1. amorphous HfO2 between TiN(001) electrodes with 5.2 more O per nm², F on N's site (in the electrode's outer plane; nearest its centre are F at 0.0 Å, Ti at 2.2 Å and Ti at 2.2 Å) in a stack: PBEsol on r2SCAN geometries (remark: atoms' shifts narrowly missed their lab check; one small model of the interface; the stack has a lower, rebuilt form; includes a wider rearrangement of the stack; atoms move off their sites) initial-state N 1s binding-energy shift caused by the defect (one atom 2.9 Å from the defect's centre, the 3rd highest in value of 3 sorts there) -0.38 eV, initial-state N 1s binding-energy shift caused by the defect (mean over 2 atoms 2.9 Å from the defect's centre, the 2nd highest in value of 3 sorts there) -0.30 eV, initial-state N 1s binding-energy shift caused by the defect (one atom 2.9 Å from the defect's centre, the highest in value of 3 sorts there) 0.10 eV, initial-state N 1s binding-energy shift caused by the defect (one atom 3.0 Å from the defect's centre, the 3rd highest in value of 3 sorts there) -0.42 eV, initial-state N 1s binding-energy shift caused by the defect (one atom 3.0 Å from the defect's centre, the 2nd highest in value of 3 sorts there) 0.01 eV, initial-state N 1s binding-energy shift caused by the defect (mean over 2 atoms 3.0 Å from the defect's centre, the highest in value of 3 sorts there) 0.10 eV